First-principles data

compound; system; functional; remark; result
solid La(C17H29)2(BH4) (C17H29 has SMILES CC(C)(C)c1cc(C(C)(C)C)[c-](C(C)(C)C)c1); molecular crystal, space group C2/c, 2 formula units per primitive cell, hypothetical packing copied from the Dy analogue; r²SCAN+rVV10//rev-vdW-DF2; "the same calculation in rev-vdW-DF2 missed its lab check on differences between like compounds; the molecule's bonding changes as it leaves the crystal"; "static sublimation energy without vibrational contributions 151.3 kJ mol⁻¹; enthalpy of sublimation at 298 K, estimated as the static sublimation energy minus 2RT 146.3 kJ mol⁻¹"
sublimation 1/2 Ga2(C9H14N2)2(Me)2(s) → GaC10H17N2(g) (C9H14N2 has SMILES CC(C)(C)[N-]Cc1ccc[n-]1); molecular crystal, space group C2/c, 4 formula units per primitive cell, hypothetical packing copied from the Al analogue; rev-vdW-DF2; "this method missed its lab check on differences between like compounds; this functional's sublimation energies depend on the pseudopotentials"; "static sublimation energy without vibrational contributions 163.6 kJ mol⁻¹; enthalpy of sublimation at 298 K, estimated as the static sublimation energy minus 2RT 158.6 kJ mol⁻¹"
solid Zn(C18H24N3)2 (C18H24N3 has SMILES CC(C)(C)c1cccc([N-]c2cccc(C(C)(C)C)n2)n1); molecular crystal, space group P21, 4 formula units per primitive cell; r²SCAN-D4//rev-vdW-DF2; the same calculation in rev-vdW-DF2 missed its lab check on differences between like compounds; "static sublimation energy without vibrational contributions 175.0 kJ mol⁻¹; enthalpy of sublimation at 298 K, estimated as the static sublimation energy minus 2RT 170.0 kJ mol⁻¹; change in D4 dispersion energy on sublimation (static, gas minus crystal) 127.8 kJ mol⁻¹"
sublimation 1/2 Ga2(CH2SiMe3)4(OSiMe3)2(s) → GaC11H31OSi3(g) (CH2SiMe3 has SMILES C[Si](C)(C)[CH2-]); molecular crystal, space group P-1, 2 formula units per primitive cell, hypothetical packing copied from the In analogue; r²SCAN+rVV10//rev-vdW-DF2; the same calculation in rev-vdW-DF2 missed its lab check on differences between like compounds; "static sublimation energy without vibrational contributions 165.3 kJ mol⁻¹; enthalpy of sublimation at 298 K, estimated as the static sublimation energy minus 2RT 160.3 kJ mol⁻¹"
sublimation 1/2 Fe2(ptac)4(OEt)2(s) → FeC18F6H25O5(g); molecular crystal, space group P-1, 1 formula unit per primitive cell; r²SCAN-D4//rev-vdW-DF2; the same calculation in rev-vdW-DF2 missed its lab check on differences between like compounds; "static sublimation energy without vibrational contributions 162.0 kJ mol⁻¹; enthalpy of sublimation at 298 K, estimated as the static sublimation energy minus 2RT 157.1 kJ mol⁻¹"
solid Co(C6H12N3OS)3 (C6H12N3OS has SMILES CN(C)C(=O)N=C([S-])N(C)C); molecular crystal, space group P21/c, 4 formula units per primitive cell; rev-vdW-DF2; "this method missed its lab check on differences between like compounds; this functional's sublimation energies depend on the pseudopotentials"; "static sublimation energy without vibrational contributions 212.9 kJ mol⁻¹; enthalpy of sublimation at 298 K, estimated as the static sublimation energy minus 2RT 207.9 kJ mol⁻¹; cohesive energy of the crystal relative to unrelaxed molecules 228.7 kJ mol⁻¹; single-molecule energy change on optimisation in vacuo from the solid-state geometry -15.8 kJ mol⁻¹"
solid Fe(C20H28) (C20H28 has SMILES CC(C)(C)C([c-]1cccc1)C([c-]1cccc1)C(C)(C)C); molecular crystal, space group C2, 3 formula units per primitive cell, an ordered model of a disordered crystal; rev-vdW-DF2; "this method missed its lab check on differences between like compounds; this functional's sublimation energies depend on the pseudopotentials"; "static sublimation energy without vibrational contributions 113.6 kJ mol⁻¹; enthalpy of sublimation at 298 K, estimated as the static sublimation energy minus 2RT 108.7 kJ mol⁻¹; cohesive energy of the crystal relative to unrelaxed molecules 115.2 kJ mol⁻¹; single-molecule energy change on optimisation in vacuo from the solid-state geometry -1.5 kJ mol⁻¹"
solid Fe(C15H23Si2)2 (C15H23Si2 has SMILES C[Si](C)(C)c1cc([Si](C)(C)C)[c-]2ccccc12); molecular crystal, space group P21/c, 4 formula units per primitive cell; rev-vdW-DF2; "this method missed its lab check on differences between like compounds; this functional's sublimation energies depend on the pseudopotentials"; "static sublimation energy without vibrational contributions 150.5 kJ mol⁻¹; enthalpy of sublimation at 298 K, estimated as the static sublimation energy minus 2RT 145.5 kJ mol⁻¹; cohesive energy of the crystal relative to unrelaxed molecules 159.6 kJ mol⁻¹; single-molecule energy change on optimisation in vacuo from the solid-state geometry -9.1 kJ mol⁻¹"
solid Ti(C12H14NO)2(NMe2)2 (C12H14NO has SMILES CC([O-])=CC(C)=Nc1ccc(C)cc1); molecular crystal, space group P21/c, 4 formula units per primitive cell, hypothetical packing copied from the Hf analogue; r²SCAN+rVV10//rev-vdW-DF2; the same calculation in rev-vdW-DF2 missed its lab check on differences between like compounds; "static sublimation energy without vibrational contributions 166.8 kJ mol⁻¹; enthalpy of sublimation at 298 K, estimated as the static sublimation energy minus 2RT 161.8 kJ mol⁻¹"
solid Ga(C9H15O2)3 (C9H15O2 has SMILES CCCCC(C(C)=O)=C(C)[O-]); molecular crystal, space group P-1, 2 formula units per primitive cell, hypothetical packing copied from the Co analogue; rev-vdW-DF2; "this method missed its lab check on differences between like compounds; this functional's sublimation energies depend on the pseudopotentials"; "static sublimation energy without vibrational contributions 199.6 kJ mol⁻¹; enthalpy of sublimation at 298 K, estimated as the static sublimation energy minus 2RT 194.6 kJ mol⁻¹; cohesive energy of the crystal relative to unrelaxed molecules 222.2 kJ mol⁻¹; single-molecule energy change on optimisation in vacuo from the solid-state geometry -22.7 kJ mol⁻¹"
solid Fe(C12H20P)2 (C12H20P has SMILES CCc1[p-]c(CC)c(CC)c1CC); molecular crystal, space group C2/c, 4 formula units per primitive cell; r²SCAN+rVV10//rev-vdW-DF2; the same calculation in rev-vdW-DF2 missed its lab check on differences between like compounds; "static sublimation energy without vibrational contributions 155.3 kJ mol⁻¹; enthalpy of sublimation at 298 K, estimated as the static sublimation energy minus 2RT 150.3 kJ mol⁻¹"
solid Pd(C11H5F6N2)(acac) (C11H5F6N2 has SMILES FC(F)(F)c1cc(C(F)(F)F)c(-c2ccccn2)[n-]1); molecular crystal, space group P-1, 2 formula units per primitive cell; r²SCAN+rVV10//rev-vdW-DF2; the same calculation in rev-vdW-DF2 missed its lab check on differences between like compounds; "static sublimation energy without vibrational contributions 166.8 kJ mol⁻¹; enthalpy change on sublimation at 298 K 161.8 kJ mol⁻¹"
Nd(iPr-guan)3 crystal; molecular crystal, space group C2/c, 4 formula units per primitive cell; r²SCAN-D4//rev-vdW-DF2; the same calculation in rev-vdW-DF2 missed its lab check on differences between like compounds; "static sublimation energy without vibrational contributions 133.1 kJ mol⁻¹; enthalpy of sublimation at 298 K, estimated as the static sublimation energy minus 2RT 128.1 kJ mol⁻¹; change in D4 dispersion energy on sublimation (static, gas minus crystal) 102.1 kJ mol⁻¹"
solid Ni(thd)2(C7H18N2) (C7H18N2 has SMILES CN(C)CCCN(C)C); molecular crystal, space group P21/c, 4 formula units per primitive cell, an ordered model of a disordered crystal; r²SCAN-D4//rev-vdW-DF2; the same calculation in rev-vdW-DF2 missed its lab check on differences between like compounds; "static sublimation energy without vibrational contributions 130.0 kJ mol⁻¹; enthalpy of sublimation at 298 K, estimated as the static sublimation energy minus 2RT 125.0 kJ mol⁻¹; change in D4 dispersion energy on sublimation (static, gas minus crystal) 98.7 kJ mol⁻¹"
sublimation Zn4(C7H14NO2)4(Me)4(s) → Zn4(C7H14NO2)4(Me)4(g) (C7H14NO2 has SMILES CC(C)N(C(=O)[O-])C(C)C); molecular crystal, space group P41, 4 formula units per primitive cell; rev-vdW-DF2; "this method missed its lab check on differences between like compounds; this functional's sublimation energies depend on the pseudopotentials"; "static sublimation energy without vibrational contributions 174.5 kJ mol⁻¹; enthalpy of sublimation at 298 K, estimated as the static sublimation energy minus 2RT 169.5 kJ mol⁻¹; cohesive energy of the crystal relative to unrelaxed molecules 191.7 kJ mol⁻¹; single-molecule energy change on optimisation in vacuo from the solid-state geometry -17.2 kJ mol⁻¹"
solid Fe(hfac)2; molecular crystal, space group C2/c, 4 formula units per primitive cell, an ordered model of a disordered crystal; r²SCAN-D4//rev-vdW-DF2; the same calculation in rev-vdW-DF2 missed its lab check on differences between like compounds; "static sublimation energy without vibrational contributions 114.7 kJ mol⁻¹; enthalpy of sublimation at 298 K, estimated as the static sublimation energy minus 2RT 109.7 kJ mol⁻¹; change in D4 dispersion energy on sublimation (static, gas minus crystal) 64.5 kJ mol⁻¹"
solid C3H12BN (SMILES [BH3-][NH2+]CCC); molecular crystal, space group P21/c, 4 formula units per primitive cell; PBE0-D4//rev-vdW-DF2; the same calculation in rev-vdW-DF2 missed its lab check on differences between like compounds; "static sublimation energy without vibrational contributions 91.7 kJ mol⁻¹; enthalpy change on sublimation at 298 K 87.0 kJ mol⁻¹; change in D4 dispersion energy on sublimation (static, gas minus crystal) 44.9 kJ mol⁻¹"
solid Pb(C13H22NS2)2 (C13H22NS2 has SMILES S=C([S-])N(C1CCCCC1)C1CCCCC1); molecular crystal, space group P21/c, 4 formula units per primitive cell; r²SCAN+rVV10//rev-vdW-DF2; the same calculation in rev-vdW-DF2 missed its lab check on differences between like compounds; "static sublimation energy without vibrational contributions 221.7 kJ mol⁻¹; enthalpy of sublimation at 298 K, estimated as the static sublimation energy minus 2RT 216.8 kJ mol⁻¹"